Computed values

Within r2SCAN+U, CsBa2NiO4 (P4/mbm) is found to have a shear modulus of 33 GPa and a Young's modulus of 82 GPa.

In experiments on Fe2O3 (hematite, R-3c), the shear modulus is 91 GPa (298 K, isotropic average) and the Young's modulus is 200 GPa (approximate). Within r2SCAN+U, Fe₂O₃ (Ia3̄) is found to have a shear modulus of 83 GPa and a Young's modulus of 219 GPa.

Cu5Te4 (P4mm) was studied in r2SCAN, where its shear modulus equals 16 GPa and its Young's modulus equals 42 GPa.

Zr(SeO₃)₂ (Pa3̄) was studied in r2SCAN+rVV10, where its shear modulus equals 20.4 GPa and its Young's modulus equals 49.6 GPa.

Cd3In2Si2P4S4 (P-4) was studied in r2SCAN, where its shear modulus equals 26 GPa and its Young's modulus equals 67 GPa.

Gd2Hf4O11 (Cm) was studied in r2SCAN, where its shear modulus equals 102 GPa and its Young's modulus equals 265 GPa.

TaAlB₄ (P6/mmm) was studied in r2SCAN+rVV10, where its shear modulus equals 189 GPa and its Young's modulus equals 450 GPa.

In experiments on CdTe (F-43m), the shear modulus is 14.2 GPa and the Young's modulus is 36.5 GPa. CdTe (Pm3̄n) was studied in r2SCAN+rVV10, where its shear modulus equals 7 GPa and its Young's modulus equals 20 GPa.

Within r2SCAN, K₄ZnGa₁₂P₁₀ (I4̄3m) is found to have a shear modulus of 48 GPa and a Young's modulus of 115 GPa.

CaGaO(BO₃) (Ccc2) was studied in r2SCAN, where its shear modulus equals 27 GPa and its Young's modulus equals 74 GPa.

Within r2SCAN, Ti2TaS6 (P-31m) is found to have a shear modulus of 25 GPa and a Young's modulus of 59 GPa.

Within r2SCAN, Mg₂Zr₂(TeO₆)(BO₃)₂ (C2) is found to have a shear modulus of 90 GPa and a Young's modulus of 229 GPa.

Within r2SCAN, Ru4SnGe3 (R3) is found to have a shear modulus of 85 GPa and a Young's modulus of 220 GPa.

Within r2SCAN+rVV10, Sb₂O₃F₃ (R32) is found to have a shear modulus of 44 GPa and a Young's modulus of 100 GPa.

Within r2SCAN, Ca₄SnTe₅ (C2/m) is found to have a shear modulus of 26 GPa and a Young's modulus of 63 GPa.

Within r2SCAN, LaSiI (P-3m1) is found to have a shear modulus of 8 GPa and a Young's modulus of 21 GPa.

Li₄ON₂ (P4/mmm) was studied in r2SCAN, where its shear modulus equals 42 GPa and its Young's modulus equals 105 GPa.

NaLuF₄ (P3) was studied in r2SCAN, where its shear modulus equals 48 GPa and its Young's modulus equals 123 GPa.

HfZr5C6 (C2/m) was studied in r2SCAN, where its shear modulus equals 175 GPa and its Young's modulus equals 420 GPa.

Within r2SCAN+rVV10, K₂Cd₂Te₃ (P4₁2₁2) is found to have a shear modulus of 10 GPa and a Young's modulus of 25 GPa.

Within r2SCAN+rVV10, PdSiS₃ (C2/m) is found to have a shear modulus of 13 GPa and a Young's modulus of 34 GPa.

LiSnBi₃ (R3m) was studied in r2SCAN, where its shear modulus equals 10 GPa and its Young's modulus equals 27 GPa.

BaC₆Te (R3c) was studied in r2SCAN, where its shear modulus equals 12 GPa and its Young's modulus equals 32 GPa.

YCu (Pm-3m) was studied in r2SCAN+rVV10, where its shear modulus equals 38 GPa and its Young's modulus equals 99 GPa.